Calculated properties

Within AM05, B19 AuTi (biaxial ε∥ = +1%, (001) plane) is found to have a calculated VBM–CBM gap of 0.00 eV.